Simulation summary

1. MnFe3 (Pm-3n, No. 223): MEAM (force field) (remark: doubtful: the cell and its end members may not have kept one structure) ΔE_mix vs. Pm-3n Mn and Pm-3n Fe -35.07 meV atom⁻¹
2. Mn3Fe5 (R32, No. 155): optB88-vdW (remark: doubtful: it includes the strain energy of another functional's geometry) ΔE_mix vs. Pm-3n Mn and Pm-3n Fe 297.3 meV atom⁻¹